- clean TiN (100) facet, reaction Mo(MeCp)(CO)2(NO) → O* + C8H7MoNO2* (Mo(MeCp)(CO)2(NO) = dicarbonyl(methylcyclopentadienyl)(nitrosyl)molybdenum) at a full inhibitor layer of butanethiol (bound by BuSH → C4H9S* + ½ H2; 5.6 per nm²), less one molecule per cell,, surface cell area 1.78 nm²: r2SCAN+rVV10 (remark: an unconfirmed saddle; the reference layer relaxed to a lower form) Bader charge of the reacting Ti atom at the transition state 1.97 e, Bader charge of the reacting N atom at the transition state -0.82 e, Bader charge of the reacting O atom at the transition state -0.84 e